Computed values

cubic Mo12CoPtAl2 (Fm-3) | DFT (PBE) | density of states within about 0.4 eV of the Fermi level: 0.819 states/eV per atom | spin polarisation near the Fermi level: -7.36 % | largest spin moment on one atom: 0.604 μB | energy of mixing from Mo6PtAl and Mo6CoAl in the Pm-3 structure: -0.445 meV/atom
rutile NiF2 (P42/mnm), S substituting for F, under -0.8% of biaxial strain in the (001) plane, 1 in 16 | DFT (PBEsol) | substitution energy: 3.50 eV
hexagonal ordered In0.5Ga0.5S (P63mc), two-dimensional crystal, 1L | r²SCAN+D3(BJ) (remark: doubtful) | electron affinity: 4.43 eV
spinel zinc chromite, neutral Cr monovacancy (VCr), 28-atom supercell | DFT (PBEsol) (remark: not the ground state) | net spin moment of the cell: 18 μB | largest spin moment on one atom: 2.758 μB
thortveitite-type In2Ge2O7 (C2/m), N substituting for O (site 2 of 3), 14.3% N | PBEsol+D3 | net spin moment of the cell: 1 μB | largest spin moment on one atom: 0.740 μB
SiO2 (P1), neutral O vacancy (site 1 of 8), 24-atom cell, Si-rich | MACE-MPA-0 (machine-learned potential) | formation energy: 1.67 eV
(001) rock-salt zinc(II) oxide surface, film thickness 17.1 Å | r2SCAN meta-GGA | electron affinity: 3.86 eV [experiment: ZnO (P63mc): electron affinity 4.2 eV (approximate)]
(100) orthorhombic TiIrO4 surface (Cmmm), film thickness 9.6 Å | DFT (PBEsol) | density of states within about 0.2 eV of the Fermi level: 0.619 states/eV per atom
Ru2IrNiSi8 (P2/m) | LAK | density of states within about 0.4 eV of the Fermi level: 0.384 states/eV per atom
α-tungsten diphosphide | PBE+rVV10L | density of states within about 0.2 eV of the Fermi level: 0.271 states/eV per atom
monoclinic ordered Hf0.5Ti0.5O2 (Cm), Nb incorporated on the Ti sublattice (NbTi) (6-fold site), on 1 of 8 sublattice sites | r2SCAN meta-GGA | net spin moment of the cell: 1 μB | largest spin moment on one atom: 0.159 μB
hexagonal silicon carbide (P-6m2), two-dimensional crystal, 2L | HSE06@PBE | theoretical smallest direct gap: 3.009 eV [experiment: bulk SiC (3C, F-43m): smallest direct gap 6.0 eV (298 K)]
trigonal Al2NP (P3m1), Mg incorporated on the Al sublattice (MgAl) (4-fold site), +1% biaxial strain in the (0001) plane (indexed on the ordered cell), 1 in 18 | HSE06 hybrid DFT | theoretical gap between filled and empty levels: 0.000 eV
(100) tetragonal cesium hydrogen difluoride surface, film thickness 12.2 Å | DFT (PBEsol) | electron affinity: 1.15 eV
NiCu3 (R-3m), (11-20) surface, 6.2 Å film | EAM (force field) | surface energy: 2.42 J/m2
(11-20) hexagonal ordered Hf0.5Ti0.5N surface (P-6m2), film thickness 4.5 Å | DFT-LDA | theoretical band gap: 0.00 eV
TiGe2O6 (C2), (001) surface, 17.6 Å film | CHGNet 0.3.0 (machine-learned potential) | surface energy: 0.26 J/m2
orthorhombic ordered In0.25Al0.25Ga0.5Sb (Pmm2), Si incorporated on the Al sublattice (SiAl), on 1 of 4 sublattice sites | WC (remark: doubtful: it includes the strain energy of another functional's geometry) | substitution energy: 1.29 eV
MoTe4Br, neutral Mo vacancy in a sheet, 36-atom cell | DFT (PBE) | ionization potential: 4.96 eV
Nb2O5 (P21/m), sheet, 1 layer | GLLB-SC | theoretical band gap: 5.13 eV [experiment: bulk Nb2O5 (phase not stated): band gap 3.4 eV (approximate)]
trigonal ordered Sn0.25Ge0.75 (P3m1), Ga incorporated on the Ge sublattice (GaGe) (next to 4 Ge), on 1 of 27 sublattice sites | r2SCAN meta-GGA | lattice constant a: 4.148 Å | lattice constant c: 6.910 Å | mean distance from the doped site to its 4 nearest neighbours: 2.483 Å | change in volume per atom: -0.280 %
trigonal ordered Ge0.75Si0.25 (P3m1), neutral Ge monovacancy (VGe) (site 5 of 9), 36-atom supercell | DFT (PBE) | mean outward shift of the defect site's first shell of neighbours: -0.620 Å | largest shift of a host atom: 2.322 Å
Ta2PdS6 (C2/m), neutral Pd interstitial, 27-atom cell, from the pure elements | PET-MAD-S 1.6 (machine-learned potential) (remark: doubtful: it includes the strain energy of another functional's geometry) | formation energy: -0.24 eV
rhombohedral Ge5Si9 (R3m), Bi incorporated on the Ge sublattice (BiGe) (site 3 of 5), 20% Bi substitution | DFT (PBEsol) (remark: doubtful) | net spin moment of the cell: 0.394 μB | largest spin moment on one atom: 0.066 μB